Computed values

Calculations on LiAgCl2 (P-4m2) with PBEsol yield an elastic constant C13 of 28.25 GPa, an elastic constant C33 of 32.11 GPa, an elastic constant C44 of 7.86 GPa, a Poisson's ratio (Hill average) of 0.423, a longitudinal speed of sound in a polycrystal of 3.260 km/s and a transverse speed of sound in a polycrystal of 1.191 km/s. With r2SCANh, we obtain for Li₂TlAs (Fm3̄m) a volume of 18.7 Å³/atom. With r2SCAN+rVV10, we obtain for MnP-type NiSi (Pnma) (-2% uniaxial strain along [100]) a density of states within about 0.2 eV of the Fermi level of 0.229 states/eV per atom, an energy relative to the unstrained cell of 2.933 meV/atom and a uniaxial stress, positive in tension of -3.705 GPa. Calculations on Sn₂GeSiO₈ (Cmmm) with PBEsol yield a volume of 10.4 Å³/atom. Calculations on LiAuP₂ (C2/m) with r2SCANh yield a theoretical band gap of 0.84 eV. Calculations on BeO (P4₂/mnm) (+2% biaxial strain parallel to (110)) with r2SCAN yield an energy relative to the unstrained cell of 8.127 meV/atom and a mean in-plane stress, positive in tension of 9.303 GPa. With Stillinger-Weber (force field), we obtain for ZnHgS2 (Pmn21) a bulk modulus of 82 GPa. With vdW-DF-cx, we obtain for RbK₃Na₂As₂ (P3m1) a volume of 32.9 Å³/atom. Calculations on SrAu₂Si₂ (I4/mmm) with r2SCAN yield a resistivity from phonons at 300 K (in the basal plane) of 19.53 μΩ cm, a resistivity from phonons at 300 K (along c) of 12.44 μΩ cm, an electron-phonon coupling constant λ of 0.474 and an electrons' mean free path at 300 K of 9.159 nm. Calculations on HfTi₂Pt₄P₄ (I4̄2m) with PET-MAD-S 1.6 (machine-learned potential) yield an elastic constant C44 of 48.05 GPa, a Poisson's ratio (Hill average) of 0.371, a longitudinal speed of sound in a polycrystal of 4.162 km/s, a transverse speed of sound in a polycrystal of 1.884 km/s and an elastic Debye temperature of 242.4 K. Calculations on Pt₅Au₄ (I4/mmm) with PBEsol yield a density of states within about 0.4 eV of the Fermi level of 0.911 states/eV per atom. With r2SCAN, we obtain for LaLu₃N₂Se₂F₂ (Cm) a lowest optical phonon at the zone centre (negative if imaginary) of 65.30 cm⁻¹, a mean electronic relative permittivity of 5.564 and a long-wavelength refractive index (mean over directions) of 2.359. With PET-OMat-S (machine-learned potential), we obtain for kotulskite (PdTe) (P6₃/mmc) (+1.2% strain applied along the [11̄00] axis) (remark: without LO-TO splitting) a highest zone-center phonon frequency of 170 cm-1. With r2SCAN, we obtain for CsRb₂InBrCl₃ (Pm) a mean electronic relative permittivity of 2.739 and a long-wavelength refractive index (mean over directions) of 1.655. Calculations on Ca₄Pd₄ZnCd (C2/m) with PET-OMat-S (machine-learned potential) yield a formation energy of -0.68 eV/atom. With r2SCAN, we obtain for Y₄In₂O₉ (Cm) a highest zone-centre vibration of the computed cell of 627.3 cm⁻¹.